1. MnNb5 [Cmmm]: WC density of electronic states g(E) within roughly 0.2 eV on either side of the Fermi level 0.995 states/eV per atom
2. 1T-VTe2 [P-3m1]: r2SCAN+D3(BJ) density of electronic states g(E) within roughly 0.2 eV on either side of the Fermi level 0.727 states/eV per atom, Fermi-surface average of v_F 2.457 10⁵ m/s, near-E_F spin polarization 73.57 %, largest local magnetic moment (spin contribution) 1.634 μ_B
3. ScAuZnAl [F-43m]: r2SCAN density of electronic states g(E) within roughly 0.2 eV on either side of the Fermi level 0.272 states/eV per atom, Fermi-surface average of v_F 8.802 10⁵ m/s
4. GaMnV [I4mm], using the VMnAl cell parameters: optB88-vdW density of electronic states g(E) within roughly 0.2 eV on either side of the Fermi level 1.063 states/eV per atom, Fermi-surface average of v_F 2.070 10⁵ m/s
5. CdIr2Y2 [Immm]: r2SCAN density of electronic states g(E) within roughly 0.2 eV on either side of the Fermi level 0.572 states/eV per atom, polarization-averaged intraband plasma energy 3.165 eV, (ρλ)_avg over directions 20.89 10⁻¹⁶ Ω m²
6. InCuAgSc [F-43m], biaxially strained by -2% in the (001) plane: PBEsol density of electronic states g(E) within roughly 0.2 eV on either side of the Fermi level 0.377 states/eV per atom, Fermi-surface average of v_F 5.873 10⁵ m/s, E_strain 3.554 meV/atom, average in-plane normal stress (+ tensile, − compressive) -1.379 GPa
7. HfZrNb2Si2 [I4mm]: HSE06 density of electronic states g(E) within roughly 0.2 eV on either side of the Fermi level 0.362 states/eV per atom
8. Ti2VB6 [P6/mmm]: r2SCAN-L density of electronic states g(E) within roughly 0.2 eV on either side of the Fermi level 0.283 states/eV per atom
9. alpha-AuTi, uniaxial [001] strain of +2.4%, laterally clamped: rev-vdW-DF2 density of electronic states g(E) within roughly 0.2 eV on either side of the Fermi level 0.541 states/eV per atom, Fermi-surface average of v_F 4.225 10⁵ m/s, E_strain 6.245 meV/atom, axial stress under uniaxial loading (tensile positive) 4.658 GPa
10. infinite-layer CuCaO2, +3% equibiaxial strain in (100), other strain components zero: SOGGA density of electronic states g(E) within roughly 0.2 eV on either side of the Fermi level 0.183 states/eV per atom, Fermi-surface average of v_F 6.542 10⁵ m/s, E_strain 16.26 meV/atom, average in-plane normal stress (+ tensile, − compressive) 7.423 GPa
11. Ti2S3Te [P3m1]: TPSS density of electronic states g(E) within roughly 0.2 eV on either side of the Fermi level 0.357 states/eV per atom
12. Ga2IrRu [Fm-3m]: WC density of electronic states g(E) within roughly 0.2 eV on either side of the Fermi level 0.347 states/eV per atom
13. VScN2 [R-3m]: LAK density of electronic states g(E) within roughly 0.2 eV on either side of the Fermi level 0.454 states/eV per atom, Fermi-surface average of v_F 3.492 10⁵ m/s
14. Ti2CSi MAX phase, biaxially strained by +1.5% in the (0001) plane: LDA (remark: doubtful) density of electronic states g(E) within roughly 0.2 eV on either side of the Fermi level 0.400 states/eV per atom
15. NiPtGe [P4/nmm]: r2SCAN density of electronic states g(E) within roughly 0.2 eV on either side of the Fermi level 0.147 states/eV per atom, polarization-averaged intraband plasma energy 3.556 eV, ω_p (basal plane) 3.723 eV, ħω_p,c 3.197 eV, (ρλ)_avg over directions 28.80 10⁻¹⁶ Ω m², product of resistivity and electron mean free path in the ab plane 26.34 10⁻¹⁶ Ω m²
16. NiRh2Zr [P4/mmm]: PBEsol density of electronic states g(E) within roughly 0.2 eV on either side of the Fermi level 1.067 states/eV per atom, Fermi-surface average of v_F 3.110 10⁵ m/s, shear modulus (VRH average) 108.3 GPa, modulus of elasticity (Hill average) 279.3 GPa, elastic stiffness coefficient c11 326.1 GPa, elastic stiffness coefficient c12 158.4 GPa